DFT results

crystal	space group	system	theory	strain energy per atom [meV atom⁻¹]	mean in-plane stress σ_∥ (positive = tensile) [GPa]
HfO2	P42/nmc	-0.5% biaxial strain in the (001) plane	DFT-PBEsol	1.185	-3.128